1. non-crystalline In–Ga–Zn oxide with [In]:[Ga]:[Zn] = 1:4:1, Ga atom (with a share of the trapped electrons; neighbours O at 1.89, 1.89 and 1.99 Å; nearest metal Ga at 2.43 Å; 1.57 Å from the defect) at an O vacancy (charge 0; the missing O was bonded to 3 Ga; nearest metals Ga at 1.5 Å, Ga at 1.6 Å, Ga at 2.6 Å, Ga at 3.5 Å and Zn at 3.5 Å): LAK on r2SCAN geometries (remark: such values missed their lab check; a learned potential made the glass) quadrupole interaction constant C_Q of the ⁷¹Ga nucleus -23.2 MHz, asymmetry parameter η of the electric field gradient tensor 0.77
2. amorphous oxide of In and Ga in the atomic ratio 1:5, Ga atom (bonded to 5 O; to 4 O without the defect; 3.74 Å from the defect) at an O vacancy holding one H (charge -1; as H on metal; the missing O was bonded to 1 In and 2 Ga; nearest metals Ga at 1.7 Å, In at 1.8 Å, Ga at 2.2 Å, Ga at 3.2 Å and Ga at 3.3 Å): HSE06 on r2SCAN geometries (remark: such values missed their lab check; a learned potential made the glass; metals trap two of the electrons, and in HSE06 such forms are almost never as stable as charge +1) quadrupole interaction constant C_Q of the ⁷¹Ga nucleus -12.7 MHz
3. amorphous oxide of Ga and Zn in the atomic ratio 2:1, Ga atom (bonded to 4 O; 2.94 Å from the defect) at interstitial H (charge -1; as H on metal; nearest metals Ga at 1.6 Å, Ga at 2.5 Å, Zn at 2.6 Å, Ga at 2.9 Å and Ga at 3.1 Å): LAK on r2SCAN geometries (remark: such values missed their lab check; a learned potential made the glass; usually not the lowest form at this charge; the sign means little, as η is near 1) quadrupole interaction constant C_Q of the ⁷¹Ga nucleus 13.5 MHz
4. amorphous oxide of Ga and Zn in the atomic ratio 5:1, Ga atom (neighbours O at 1.77, 1.85, 1.89 and 1.94 Å; nearest metal Ga at 2.79 Å; 2.57 Å from the defect) at an O vacancy (charge +2; the missing O was bonded to 3 Ga; nearest metals Ga at 1.6 Å, Ga at 2.2 Å, Ga at 2.6 Å, Ga at 3.3 Å and Ga at 3.4 Å): r²SCAN (remark: such values missed their lab check; a learned potential made the glass; includes a lasting rearrangement of the glass; the sign means little, as η is near 1) quadrupole interaction constant C_Q of the ⁷¹Ga nucleus 25.1 MHz, asymmetry parameter η of the electric field gradient tensor 0.93
5. amorphous oxide of In and Ga in the atomic ratio 1:2, Ga atom (bonded to 5 O; 3.90 Å from the defect) at interstitial H (charge -1; as H on metal; nearest metals In at 1.8 Å, Ga at 1.9 Å, Ga at 2.6 Å, In at 2.7 Å and Ga at 3.2 Å): HSE06 on r2SCAN geometries (remark: such values missed their lab check; a learned potential made the glass; usually not the lowest form at this charge) quadrupole interaction constant C_Q of the ⁷¹Ga nucleus -24.8 MHz
6. amorphous Ga2O3, Ga atom (bonded to 5 O; 2.92 Å from the defect) at an O vacancy holding one H (charge -1; as H on metal; the missing O was bonded to 3 Ga; nearest metals Ga at 1.5 Å, Ga at 1.7 Å, Ga at 2.0 Å, Ga at 3.1 Å and Ga at 3.3 Å): LAK on r2SCAN geometries (remark: such values missed their lab check; a learned potential made the glass; metals trap two of the electrons) quadrupole interaction constant C_Q of the ⁷¹Ga nucleus -16.5 MHz